Calculated properties

According to GGA-PBEsol, Ni at the Σ3 (111)[1$\bar{1}$0] STGB of W (bcc) (1.44 solute atoms per nm²) (remark: the same calculation in r2SCAN missed its lab check) has a minimum segregation energy over all sites, relative to the most stable bulk W site (negative if bound) of -1.86 eV.